## TaN (P-6m2), freestanding 1.3-nm-thick (0001)-oriented thin film, 9 atomic layers, Ta-terminated on both sides, ordered Cl adlayer of 6.7 atoms/nm² on the top surface, T = 300 K, transport along [11-20]
PBEsol + non-self-consistent spin-orbit coupling on rescaled r2SCAN geometries results
remark: not checked against measurements; a slightly lower magnetic state may exist; the adsorbed atoms are so close that they probably repel and overlap; for the clean film: functionals differ widely on its moments
ballistic conductance relative to the clean film along the same crystal direction: 0.552